Computed values

Task: estimate the rev-vdW-DF2 result for MoO(NH3)Cl2 adsorbed on Mo/N-terminated β-Mo2N(001) (remark: some starts fell apart, so it may be short-lived).
Answer: shortest Mo_ads–Mo_surf distance 2.44 angstrom, d_min(Cl–Mo), adsorbate Cl to surface Mo 2.45 angstrom, d_min(O–Mo), adsorbate O to surface Mo 1.96 angstrom, longest intra-adsorbate Mo-Cl bond length 2.81 angstrom, d(Mo–N) in the adsorbate 2.27 angstrom and d(N–H) in the adsorbate 1.02 angstrom

Task: estimate the rev-vdW-DF2 result for O-precovered Mo(110) (10.7 O per nm²) with adsorbed MoO (periodic surface cell of 1.12 square nanometres) (remark: the layer rearranges into a higher form than its reference, and a lower one may exist; an adsorbed state may be short-lived; the layer has a lower arrangement that the search missed).
Answer: shortest Mo_ads–Mo_surf distance 2.44 angstrom, d_min(O–Mo), adsorbate O to surface Mo 2.07 angstrom and d(Mo–O) in the adsorbate 2.01 angstrom